Calculated properties

compound; symmetry; system; theory; remark; net magnetic moment [μB/atom]
Mn3Co7; P4/mmm; (101) surface, 9.6 Å film; HSE06; "not the ground state; doubtful"; 2.48
Fe2Pd8Ag; C2/m; (100) surface, 13.2 Å film; HSE12; doubtful: the cells may be in different spin or electronic states, so their differences needn't come from the stated change; 0.83
V3Mn2Al2; R-3m, #166; (10-11) surface, 3.5 Å thin film; r2SCAN; doubtful; 0.99
Nb8Mn3Fe5; Pm-3m, #221; -; PBEsol; -; 0.28
La3MnGaS7; P63; -; B1WC; not the ground state; 0.42
Cs2IrCl4Br2; I4/mmm, #139; -; r2SCAN+SOC; doubtful; 0.04
Pt3Ni7; Pmm2, #25; -; r2SCAN; -; 0.66
GdDyV2O8; I-4m2, #119; -; PBEsol; -; 1.00
RuCo4Ni2; I4mm, #107; (100) surface, 5.0 Å thin film; PBEsol; doubtful: the cells may differ in a second way, such as a distortion that only some of them made, so their differences needn't come from the stated change; 1.18
MoNi4; C2/m, #12; -; r2SCAN+rVV10; -; 0.51
Ti3Pd2; P4/mmm; -; HSE06; -; 0.41
Cr4InAlC2; P-6m2; (11-20) surface, 4.3 Å film; LDA; -; 0.39
CoCu4; -; thin film exposing the (0001) face, ~10 Å thick ({111} of the parent cubic lattice), outermost Cu replaced by Ru; r2SCAN; -; 0.65
Fe2Al3; I4/mmm, #139; (001) surface, 21.4 Å thin film; PBEsol; -; 0.01
Fe3S; I-4, #82; (100) surface, 8.9 Å thin film; HISS; -; 2.15
Ag2PbMnCl6; R-3, #148; (11-20) surface, 13.3 Å thin film; HSE06; -; 0.50
Co2Cu2Al; I4/mmm; (101) surface, 8.2 Å film; BEEF-vdW; -; 0.41
Co3Ni2Ag3; Cmmm; -; HSE06; doubtful: the run may have ended in a false, metastable or unconverged electronic or spin state; 0.90
MnPdP; P4/nmm, #129; (100) surface, 3.6 Å thin film; HSE06; -; 1.33
Zr2Fe8SiGe3; Amm2; -; rMS-RPBEl; -; 0.60
K2VBr6; C2/m, #12; (110) surface, 11.7 Å thin film; HSE06; -; 0.11
Ru2CoNi; P-6m2, #187; (11-20) surface, 6.5 Å thin film; HSE06; -; 1.57
YMnVSi2; I-4m2, #119; (100) surface, 5.7 Å thin film; PBEsol; doubtful: the cells may be in different spin or electronic states, so their differences needn't come from the stated change; 0.39
V4AgTe8; F-43m, #216; -; LDA; -; 0.47
La3CoGa3Ge2; P-62m, #189; (10-10) surface, 18.6 Å thin film; PBEsol; -; 0.00
Mn5Fe; Cmmm; -; r2SCAN; doubtful; 1.05
TiFe2Rh; F-43m; (110) surface, 8.3 Å film; PBEsol; doubtful; 1.10
Fe5Pt5Pd2; -; thin film exposing the (100) face, thickness ≈ 12 Å, indices referred to the ordered cell, Ni substituted for the outermost Fe; HSE06; -; 1.40
V2Ni3; Cmcm, #63; -; r2SCAN+rVV10; -; 0.40
CoSn; -; thin film exposing the (10-10) face, t ≈ 10 Å, outermost Sn atoms replaced with Si; rev-vdW-DF2; -; 0.13
Sc3Ga; -; thin film exposing the (10-10) face, t ≈ 11 Å, outermost Sc atoms replaced with Ti; PBEsol; doubtful; 0.39
CoNi5; P4/mmm; (101) surface, 7.1 Å film; PBEsol; -; 0.86